First-principles data

- tetragonal lanthanum oxyfluoride (P4/nmm): r²SCAN dν/dP of the highest-wavenumber mode 4.1 cm-1/GPa, Grüneisen parameter of the highest-frequency mode 0.95, min. Grüneisen γ (modes ≥ 50 cm-1) 0.95, B_0 114 GPa
- CaPO₃F·2H₂O (P1̄): r²SCAN+rVV10 dν/dP of the highest-wavenumber mode -17.9 cm-1/GPa, Grüneisen parameter of the highest-frequency mode -0.21, B_0 44 GPa
- Hf₂AlN MAX phase (P6₃/mmc): r²SCAN dν/dP of the highest-wavenumber mode 4.2 cm-1/GPa, Grüneisen parameter of the highest-frequency mode 1.30, min. Grüneisen γ (modes ≥ 50 cm-1) 1.18, B_0 166 GPa
- yavapaiite-type BaGe(PO₄)₂ (C2/m): r²SCAN dν/dP of the highest-wavenumber mode 4.0 cm-1/GPa, Grüneisen parameter of the highest-frequency mode 0.24, min. Grüneisen γ (modes ≥ 50 cm-1) 0.13, B_0 70 GPa